| Compound | Symmetry | System | Theory | Remark | Result |
|---|---|---|---|---|---|
| Pd4Se | Fdd2 | - | PET-OMAD-S (machine-learned potential) | - | highest zone-centre vibration of the computed cell 248.1 cm⁻¹ |
| Heusler AlCu2Hf | Fm-3m | silver incorporated on the copper sublattice (Ag_Cu), 1 in every 16 substituted | DFT (r2SCAN) | - | density of states within about 0.4 eV of the Fermi level 0.282 states/eV per atom |
| tetragonal ordered Hf0.5Zr2.5In2(110) surface | P4/mmm | 8.8 Å thick film | DFT (r2SCAN) | - | mean distance to the nearest neighbour 3.079 Å; distance between the film's outermost nuclei 6.926 Å; shortest distance between two atoms 3.001 Å |
| orthorhombic MoTa7 | Pmmm | niobium incorporated on the tantalum sublattice (Nb_Ta) (site 4 of 5), 1 in every 28 substituted | PET-MAD-S 1.6 (machine-learned potential) | - | substitution energy 0.04 eV |
| monoclinic Bi2Te2Se(010) surface | P21/m | 4.3 Å thick film | hybrid DFT (HSE06) | - | surface energy 0.12 J/m2 |
| monoclinic Ti2Zr2Hf3N7(001) surface | C2/m | 13.9 Å thick film | DFT-PBEsol | - | work function 2.53 eV |
| cubic IrMnMoSi(110) surface | F-43m | 8.4 Å thick film | DFT (r2SCAN) | doubtful | surface energy 2.30 J/m2 |
| monoclinic GeS2 (germanium(IV) sulfide) | P21/c | - | DFT (r2SCAN) | doubtful | hole mass (harmonic mean over directions) 0.830 m_e |
| hexagonal Ga3Pd2NiMg3 | P-62m | - | DFT (r2SCAN) | doubtful: the cell and its end members may not have kept one structure | energy of mixing from MgPdGa and MgNiGa in the P-62m structure -22.03 meV/atom |
| tetragonal Al3NiRh2 | P4/mmm | - | MS0 | - | density of states within about 0.4 eV of the Fermi level 0.357 states/eV per atom |
| WAlO4 | C2/m | V substituting for W, 1 in 6 | DFT (r2SCAN) | - | substitution energy -0.91 eV |
| A15 InNb3 | - | lead incorporated on the indium sublattice (Pb_In), 1 in every 8 substituted | DFT-PBEsol | - | substitution energy 0.34 eV |
| tetragonal AlZr6Mg | P4/mmm | tin incorporated on the aluminum sublattice (Sn_Al), 1 in every 4 substituted | DFT (r2SCAN) | - | substitution energy -0.41 eV |
| cubic AlCoVTi(110) surface | F-43m | 10.5 Å thick film | r2SCAN+rVV10 | - | largest spin moment on one atom 2.353 μB |
| tetragonal InAuMg2 | P4/mmm | neutral missing gold atom (v_Au), relative to the pure elements, supercell of 32 atoms | PET-OMat-S (machine-learned potential) | - | defect formation energy 1.17 eV |
| Al8C3N4 | R-3m | Be substituting for Al (next to 3 C), 1 in 24 | hybrid DFT (HSE06) | - | density of states within about 0.4 eV of the Fermi level 0.082 states/eV per atom |